First-principles data

Q: What does DFT (r2SCAN) give for Mn₂WTi₃ in P4/mmm?
A: The ⟨V_Bader⟩(Ti) is 11.1 Å3, the ⟨V_Bader⟩(W) is 23.1 Å3 and the ⟨V_Bader⟩(Mn) is 18.1 Å3.

Task: estimate the DFT (r2SCAN) result for Al₉Pd₂Y₃ in Immm.
Answer: ⟨V_Bader⟩(Y) 16.1 Å3, ⟨V_Bader⟩(Pd) 27.4 Å3 and ⟨V_Bader⟩(Al) 17.5 Å3

Q: What does DFT (r2SCAN) give for Ba4AgGe3 in Pmm2?
A: The ⟨V_Bader⟩(Ba) is 32.4 Å3, the ⟨V_Bader⟩(Ag) is 35.5 Å3 and the ⟨V_Bader⟩(Ge) is 36.7 Å3.

Task: estimate the r²SCAN+rVV10 result for LuO₂H₂Cl in P2₁/m.
Answer: ⟨V_Bader⟩(Lu) 11.9 Å3, ⟨V_Bader⟩(O) 12.8 Å3, ⟨V_Bader⟩(H) 2.1 Å3 and ⟨V_Bader⟩(Cl) 25.8 Å3

Task: estimate the DFT (r2SCAN) result for AuNb₂Ti in P4/mmm.
Answer: ⟨V_Bader⟩(Ti) 10.8 Å3, ⟨V_Bader⟩(Nb) 17.1 Å3 and ⟨V_Bader⟩(Au) 24.1 Å3

Task: estimate the DFT (r2SCAN) result for Zn3Al24O40 in Cm.
Answer: ⟨V_Bader⟩(Zn) 9.7 Å3, ⟨V_Bader⟩(Al) 3.3 Å3 and ⟨V_Bader⟩(O) 13.0 Å3

Q: What does DFT (r2SCAN) give for GaMn₂C MAX phase in P6₃/mmc?
A: The ⟨V_Bader⟩(Mn) is 9.8 Å3, the ⟨V_Bader⟩(Ga) is 16.2 Å3 and the ⟨V_Bader⟩(C) is 9.3 Å3.

Q: What does DFT (r2SCAN) give for Pt₅Y₃ in Cmcm?
A: The ⟨V_Bader⟩(Y) is 13.8 Å3 and the ⟨V_Bader⟩(Pt) is 23.2 Å3.